Calculated properties

Pt2CuAl [P4/mmm], Au substituting for Cu, 1 in 8
functional: LDA (VWN)
density of states within about 0.4 eV of the Fermi level: 0.212 states/eV per atom

RuPt14Pd [P4/mmm], neutral Pt vacancy (site 5 of 5), 32-atom cell, from the pure elements
functional: PBEsol
defect formation energy: 1.17 eV

InNi2Zr2 (110) [Cmmm, orthorhombic], thickness t = 3.8 Å
functional: LDA
work function: 3.85 eV

RhCr2 [Fd-3m, cubic], manganese substitutional on chromium, 1/16 substitution
functional: HSE06
substitution energy: 1.04 eV

CuBaO2 [P3121, trigonal], neutral vacant oxygen site, supercell of 36 atoms
functional: r2SCAN+D3(BJ)
density of states within about 0.4 eV of the Fermi level: 0.504 states/eV per atom

TiCs2Br5I [I4mm, tetragonal]
functional: r2SCAN
remark: doubtful
mean electron mass: 2.29 m_e

Rh5Nb, film, in (100) orientation,, approx. thickness 8 Å, Mo instead of the outermost Nb
functional: HSE06
work function: 4.91 eV

TaRhNiCu [I-4m2]
functional: SevenNet-l3i5 (machine-learned potential)
shear modulus (Hill average): 52.58 GPa
Young's modulus (Hill average): 143.8 GPa
elastic constant C11: 228.6 GPa
elastic constant C12: 168.5 GPa
elastic constant C13: 155.9 GPa
elastic constant C33: 210.6 GPa

Ag2AsSe3 [Imm2]
functional: PBEsol
volume: 24.9 Å³/atom

Al3In3PSb5 [P3m1, trigonal], neutral phosphorus-on-aluminum antisite defect (site 2 of 3), supercell of 36 atoms
functional: MS-B86bl
calculated gap between filled and empty levels: 0.000 eV

Al5W2Ti [P4/mmm, tetragonal], neutral vacant titanium site, relative to the pure elements, supercell of 32 atoms
functional: PBEsol
defect formation energy: 1.53 eV

CrV2Ti2C5 [R3m, rhombohedral], neutral vanadium-on-chromium antisite defect, supercell of 40 atoms
functional: PBEsol
mean outward shift of the defect site's first shell of neighbours: 0.015 Å
largest shift of a host atom: 0.121 Å